Computed values

Tc-Ir compound TcIr7 [Fm-3m], (111) slab, slab: large
functional: RPBE
adsorption energy of H2O calculated with the RPBE functional: -0.43 eV
adsorption energy of NH3 calculated with the RPBE functional: -0.97 eV
DFT-RPBE adsorption energy of H2O relative to that of NH3: 0.54 eV

magnesium zinc titanium oxide MgZnTi2O6 [R3]
functional: r2SCAN
bulk modulus B: 186 GPa

palladium hafnium molybdenum oxide PdHf6Mo11O48 [Cm]
functional: r²SCAN+rVV10
mass density: 5.07 g/cm3
energy above the convex hull of competing phases: 86 meV/atom
energy of cohesion: 6.14 eV atom⁻¹

nickel rhodium arsenide NiRhAs6 [C2/m]
functional: r2SCAN
bulk modulus B: 114 GPa

potassium manganese fluoride KMnF4 [P21/c]
functional: HSE06
computed direct band gap: 4.02 eV

zirconium cadmium nitride Zr4Cd2N [Fd-3m], (311) slab
functional: r²SCAN+rVV10
specific surface energy: 1.8 J m⁻²

tantalum tungsten nitride Ta8W56N [I4mm], spin-restricted
functional: r2SCAN
E_f: 0.0 eV atom⁻¹

zirconium beryllium oxide Zr3BeO [Cmcm]
functional: r2SCAN
net magnetic moment μ: 0.0 μB/atom

bismuth vanadium molybdenum oxide Bi8V7MoO32 [C2]
functional: r2SCAN
mean atomic volume: 13 Å³/atom

calcium magnesium oxide Ca3MgO4 [Cmmm], interstitial Cu atom (Cu(i))
functional: the study of a defect (r²SCAN, against HSE06's band edges)
defect formation enthalpy at mid-gap EF under the growth conditions most favourable to the defect: 2.67 eV
Cu_i formation energy (EF at midgap, elemental Cu reference): 2.67 eV

titanium niobium carbide Ti5NbC6 [C2/m]
functional: r2SCAN
surface energy γ of the lowest-energy face in its most stable termination at the carbon-rich limit: 1.68 J m⁻²
WF of the most easily formed facet in its most stable termination at the carbon-rich chemical potential limit: 4.19 eV

Zr3CoGa3 [C2/m]
functional: r2SCAN
bulk modulus B: 122 GPa

Sc-Mg-Al compound ScMgAl2 [P4/mmm], interstitial C atom (C(i))
functional: r2SCAN
binding energy for single-C insertion: -0.20 eV
ΔV on adding one C atom: 7.5 Å^3
change in total magnetic moment of the cell on adding one C atom: 0.00 μB

rock-salt BaS [Fm-3m]
functional: r²SCAN+rVV10
bulk modulus B: 47 GPa
measured: bulk modulus = 55.1 GPa (powder, isothermal, pressure derivative assumed 5.5, static compression)

GaPO4 [C2221], neutral Ga vacancy, Ga-rich
functional: r2SCAN
formation enthalpy: 10.5 eV

In2GeTe [P-4m2]
functional: derived from HSE06, and from the study of doping limits (r²SCAN+rVV10, against HSE06's band edges)
Fermi energy range ΔEF between the two doping limits: 0.65 eV